Calculated properties

ωB97X-D3(BJ) gives gaseous C3H6⁺ (doublet, cation of: propene) a length of the shortest C-H bond of 1.086 Å, a longest C–H bond length of 1.105 Å, a shortest carbon–carbon bond length of 1.413 Å and a maximum C-C bond length of 1.448 Å.

ωB97X-D3(BJ) gives gaseous 1-C4H8⁺ (doublet, cation of: 1-butene) a length of the shortest C-H bond of 1.085 Å, a longest C–H bond length of 1.110 Å, a shortest carbon–carbon bond length of 1.412 Å and a maximum C-C bond length of 1.519 Å.

ωB97X-D3(BJ) predicts that gaseous n-C6H14⁺ (doublet, cation of: hexane) has a length of the shortest C-H bond of 1.097 Å, a longest C–H bond length of 1.107 Å, a shortest carbon–carbon bond length of 1.535 Å and a maximum C-C bond length of 1.599 Å.

ωB97X-D3(BJ) gives gaseous Hguan (name: N,N'-diisopropyl-N'',N''-dimethylguanidine) a length of the shortest C-H bond of 1.096 Å, a longest C–H bond length of 1.111 Å, a shortest carbon–carbon bond length of 1.528 Å, a maximum C-C bond length of 1.533 Å, a length of the shortest C-N bond of 1.277 Å and a longest C–N bond length of 1.472 Å.